{"formula": "ordered ZrIn₀.₈Al₀.₂", "sg": "P4/mmm", "xc": "r2SCAN", "formation energy [eV per atom]": -0.44}
{"formula": "Nb13In3", "sg": "Amm2", "case": "(100) surface", "xc": "r2SCAN", "surface energy [J/m²]": 1.98}
{"formula": "Cu2GaTe3", "sg": "Cc", "xc": "r2SCAN", "volume [Å³ per atom]": 26.4}
{"formula": "ZnAlBS₄", "sg": "I4̄", "xc": "HSE06", "calculated least direct gap [eV]": 4.09}